First-principles data

Ru$_2$Ca$_2$B$_2$C (space group C2/m) | r2SCAN | V$_{zz}$(C): -2.59 ×10²¹ V/m² | C quadrupolar asymmetry parameter η$_Q$: 0.58